YMgNi4 [F-43m] by r²SCAN → density 6.90 g/cm³, energy above competing phases -41 meV/atom, cohesive energy 4.41 eV/atom, states at Fermi level 0.60 per eV per atom
Ca3AuSn3 [C2/m] by r²SCAN → density 5.79 g/cm³, energy above competing phases 0 meV/atom, cohesive energy 3.55 eV/atom, states at Fermi level 0.24 per eV per atom
Cs2CdSnO4 [I-4] by r2SCAN+rVV10 → density 5.64 g/cm³, energy above competing phases 67 meV/atom, cohesive energy 3.86 eV/atom
Ag2AuBr6 [P-1] by r2SCAN+rVV10 → density 5.60 g/cm³, energy above competing phases 54 meV/atom, cohesive energy 2.36 eV/atom